Crystal & Space group & System & Functional & Remark & Result \\
\hline
VGaF$_{3}$ & Pm$\bar{3}$m, cubic & (001) biaxial strain, ε = -1% & r2SCAN+rVV10 & - & magnetization M 0.0 Bohr magnetons per atom \\
Y$_{2}$AsTe & R$\bar{3}$m, rhombohedral & - & PET-OMat-S (machine-learned potential) & - & frequency of the lowest Γ-point optical mode (negative values denote imaginary frequencies) 116.0 cm⁻¹ \\
MgNbFeAl & F$\bar{4}$3m, cubic & same cell size and shape as MgNbRuAl & PET-OMat-S (machine-learned potential) & - & aggregate compressional wave velocity V$_{P}$ 5.609 km/s; shear sound speed (polycrystalline) 2.850 km/s; Debye temperature from elastic wave velocities 378.7 K \\
RuNiAu$_{5}$Al & Pmm2, orthorhombic & - & DFT-PBEsol & - & computed band gap 0.0 eV \\
VS$_{2}$ (vanadium(IV) sulfide) & R3m, rhombohedral & - & rev-vdW-DF2 & - & average volume per atom 17 Å3/atom \\
Cd3HgTe4 & Pc & - & PBE0-1/3 & doubtful: it includes the strain energy of another functional's geometry & total energy with respect to the I$\bar{4}$2m-ordered phase -0.267 meV atom⁻¹ \\
Al$_{3}$Ga$_{3}$S$_{6}$TeSe$_{2}$ & Cm, monoclinic & (001) biaxial strain, ε = +2% & hybrid DFT (HSE06) & - & computed band gap 1.6 eV \\
C$_{2}$H$_{7}$N$_{3}$O$_{2}$ & P$\bar{1}$, triclinic & at p = 3 GPa & rev-vdW-DF2 & - & CBM effective mass 3.06 m0 \\
YFeTl$_{5}$ & I4/mmm, tetragonal & - & DFT-PBEsol & - & average volume per atom 24 Å3/atom \\
In3Al4AsBi6 & R3m & -0.8% uniaxial strain along [0001] & hybrid DFT (HSE06) & - & computed band gap 0.0 eV \\
CdWN2 & P63/mmc & on the lattice of ZnWN2 & MACE-MPA-0 (machine-learned potential) & doubtful: it relaxed to a cell whose proportions differ from the given one's by over 8% & bulk modulus B 502 GPa \\
CdSn$_{4}$Se$_{5}$ & I4/mmm, tetragonal & - & DFT-PBEsol & - & mean density of states in a window of roughly ±0.2 eV centred on E$_{F}$ 0.089 states/eV per atom; G$_{Hill}$ 26.68 GPa; VRH Young's modulus 68.82 GPa; elastic modulus C$_{11}$ 87.76 GPa; elastic modulus C$_{12}$ 56.80 GPa; elastic modulus C$_{13}$ 16.87 GPa \\